Calculated properties

- VHfSSe3 in P3m1, +2% uniaxial strain along [11-20]: PBE+D3(BJ) magnetic moment 0.17 μB per atom
- H12CuGeN2O6 in P-1, on the lattice of H12CuSnN2O6: PBEsol+D3 magnetic moment 0.05 μB per atom
- Fe2PtNi9 in P4/mmm: DFT (r2SCAN) magnetic moment 1.08 μB per atom
- TiPtSe2Te2 in P-3m1: DFT (PBEsol) magnetic moment 0.00 μB per atom